BPN₂ [Pmn2₁], temperature: 300, bands: hse06, carriers: holes, doping: 19 by AMSET (r2SCAN's bands fitted to HSE06's, with spin-orbit coupling) → Seebeck coefficient with 10¹⁹ holes per cm³ at 300 K by AMSET 245 μV/K, peak power factor with holes at 300 K by AMSET 12.1 μW/(cm K²), peak figure of merit with holes at 300 K for an assumed lattice 0.33